Formula & Case & Method & Remark & Fermi level position above the Si0.75Ge0.25 VBM where the stable charge state changes between +1 and -1 [eV] \\
\hline
V_O+F near the SiO2/Si0.75Ge0.25(001) interface, with the Si0.75Ge0.25 strained to Si & 0.3 Å into the Si0.75Ge0.25 from interface 1 & HISS & one site in one model; the same calculation in HSE06 missed its lab check & 0.97 \\